DFT results

Si on Mo's site in free-standing monolayer 2H-MoSe2
functional: r2SCAN+rVV10
favoured charge state q for E_F in the middle of the gap: 0.00 e

La-substituted wurtzite GaN (16.7% cation-site substitution), (0001) thin film under -2% biaxial strain, one quasirandom Ga40La8N48 supercell
functional: r2SCAN meta-GGA
remark: not checked against measurements
kt2 (electromechanical coupling): 0.8 %

electron-impact fragmentation of PtCl2(CO)2 gas into the cation PtCl(CO)2⁺ and the atomic anion Cl⁻
functional: PBE0-D3(BJ)//ωB97X-D3(BJ)
remark: not checked against measurements
thermodynamic energy threshold E_thr at 0 K: 8.26 eV

elementary step CH3CH2CHCH2* + * → CH3CHCHCH2* + H* on Rh(111)
functional: optB88-vdW//rev-vdW-DF2
remark: not checked against measurements
reaction energy for separately adsorbed reactants and products: -0.48 eV

Rh–Rh pair (neutral atoms, isolated), lowest-energy electronic solution found, head-on encounter, energy as E_CM
functional: scalar-relativistic CCSD(T)
remark: not checked against measurements
minimum approach distance at an energy of 1 eV: 1.758 angstrom
minimum approach distance at an energy of 3 eV: 1.688 angstrom
minimum approach distance at an energy of 10 eV: 1.552 angstrom
minimum approach distance at an energy of 30 eV: 1.368 angstrom
minimum approach distance at an energy of 100 eV: 1.130 angstrom
minimum approach distance at an energy of 300 eV: 0.913 angstrom

gas-phase reaction BH2Ph → BH2 + Ph
functional: a collision-limit estimate on CCSD(T)//PBE0-D3(BJ)
remark: not checked against measurements
upper-limit estimate of log10(k_∞ / s⁻¹) at T = 200 °C: -36.2
upper-limit estimate of log10(k_∞ / s⁻¹) at T = 300 °C: -26.6
upper-limit estimate of log10(k_∞ / s⁻¹) at T = 400 °C: -19.9

unsupported 5-cation-layer ZrO2 (111) slab cleaved from the monoclinic P21/c phase, 49 Å² surface cell with 4 O chemisorbed on each side of the slab in a peroxide configuration
functional: r2SCAN+rVV10
remark: not checked against measurements
(d_1,2 − d_bulk)/d_bulk for cation planes numbered from the surface (mean over both sides of the slab): 0.9 %
(d_2,3 − d_bulk)/d_bulk for cation planes numbered from the surface (mean over both sides of the slab): 0.6 %

monoclinic (P21/c) ZrO2 with Gd on 6.25% of the cation sites, Ce on 3.12% of the cation sites and compensating vacancies on 1.56% of the O sites, stress-free, one quasi-random Zr29Gd2CeO63 cell
functional: DFT-LDA
mean static relative permittivity at constant strain: 20.1
minimum principal static dielectric constant (clamped, constant strain): 16.9
ε_2^S (static, ε_1^S ≤ ε_2^S ≤ ε_3^S, principal values): 20.9
highest principal component of the static clamped-strain permittivity: 22.5

OH-terminated amorphous SiO2 (4.1 OH nm⁻²), reaction O-H* + MoO2Cl2 → O-MoO2Cl* + HCl at a full inhibitor layer of butyl(dimethylamino)dimethylsilane (bound by SiMe2(nBu)(NMe2) + H* → SiC6H15* + C2H7N; 2.1 per nm²), simulation cell cross-section 1.45 nm²
functional: optB88-vdW//r2SCAN+rVV10
remark: not checked against measurements; one patch of a glass that a learned potential made; the slab has a lower form
E_TS − E(separated reactants): 0.36 eV
activation energy E_a referenced to the adsorbed state: 1.03 eV
reaction energy to the adsorbed products, relative to the separated reactants: 0.03 eV
reaction energy between isolated reactants and isolated products: -0.02 eV

amorphous InGaZnO_x (In/Ga/Zn molar ratio 1/1/4), O atom (bonded to 1 In and 3 Zn; 2.93 Å from the defect) at an O vacancy holding one H (charge +1; as H on metal; the missing O was bonded to 4 Zn; nearest metals Zn at 2.1 Å, Zn at 2.3 Å, Zn at 2.4 Å, Zn at 2.6 Å and Zn at 3.3 Å)
functional: r2SCAN meta-GGA
remark: such values missed their lab check; a learned potential made the glass; includes a lasting rearrangement of the glass; the sign means little, as η is near 1
¹⁷O QCC (C_Q): -1.48 MHz
quadrupole asymmetry parameter η: 0.99

clean (100) surface of TiN, reaction MoF6 → MoF5* + F* at a full inhibitor layer of butylphosphonic acid (bound by BuPO3H2 → PC4H10O3* + ½ H2; 5.6 per nm²), simulation cell cross-section 1.78 nm²
functional: rev-vdW-DF2//r2SCAN+rVV10
remark: not checked against measurements; from a constrained structure, not a true saddle; its electronic state is in doubt; the adsorbed precursor is ionized, so this holds only at about one per cell
activation energy E_a referenced to the adsorbed state: 6.78 eV

otherwise adsorbate-free Si0.5Ge0.5(001) 2×1 surface, epitaxially strained to Si (−2.0%), reaction SiCl3* → SiCl2* + Cl* (decomposition of an adsorbed fragment; the group's Cl moves to a surface Si atom that is two bonds from its site, and its Si atom bonds to a surface Ge atom that is two bonds from its site) at the two atoms of one dimer (Si-SiCl3 and Si-Cl), periodic surface cell, 2.36 nm²
functional: r2SCAN+rVV10
remark: a state with two lone dangling bonds may have a lower, spin-polarized form; one random arrangement of the alloy; the reference surface relaxed to a lower form
ZPE(final state) − ZPE(initial state): 0.01 eV

polar orthorhombic (Pca21) HfO2 with uncompensated vacancies on 1.56% of the O sites, (001) film at +2% biaxial strain, Hf32O63 cell, uniform polarization reversal with the polar and spacer layers swapping roles
functional: HSE06 on r2SCAN+rVV10 geometries
remark: not checked against measurements; the path passes a structure below both polar states
polarisation switching barrier: 23.1 meV per formula unit

the gas-phase dissociative ionization e⁻ + V(NH2)3 → V(NH2)2 + NH2⁺ + 2 e⁻
functional: B2GP-PLYP-D3(BJ)//ωB97X-D3(BJ)
remark: not checked against measurements
thermodynamic energy threshold E_thr at 0 K: 14.49 eV

amorphous InGaZnO_x (In/Ga/Zn molar ratio 2/1/1), O atom (bonded to 2 In and 1 Zn; 3.30 Å from the defect) at an O vacancy holding one H (charge -1; as H on metal; the missing O was bonded to 4 In; nearest metals In at 1.9 Å, In at 2.4 Å, In at 2.7 Å, In at 2.9 Å and In at 3.5 Å)
functional: LAK on r2SCAN geometries
remark: such values missed their lab check; a learned potential made the glass; it may ionize in a larger cell; metals trap two of the electrons, and in HSE06 such forms are almost never as stable as charge +1
¹⁷O QCC (C_Q): -3.61 MHz

solid Ga(C3H9OP)Cl3 (C3H9OP has SMILES CP(C)(C)=O), molecular crystal, space group Cc, 2 formula units per primitive cell
functional: rev-vdW-DF2
remark: this method missed its lab check on differences between like compounds; melting and decomposition are ignored; this method overstates metal-organics' vapor pressures, on average over tenfold; this functional's sublimation energies depend on the pseudopotentials
decadic logarithm of the saturation pressure p_sat in Pa at 25 °C: -5.0
decadic logarithm of the saturation pressure p_sat in Pa at 125 °C: 0.2
decadic logarithm of the saturation pressure p_sat in Pa at 175 °C: 1.9
decadic logarithm of the saturation pressure p_sat in Pa at 225 °C: 3.2
T_sub at a vapor pressure of 1 Torr: 456 K